Crystal  Space group  Case  Functional  Remark  Formation energy [eV]
Mg-Au compound Mg₂Au₉  P-1  V_Au⁰ defect (site 1 of 5), supercell of 33 atoms, under magnesium-rich conditions  r2SCAN+SOC  doubtful: it includes the strain energy of another functional's geometry  0.3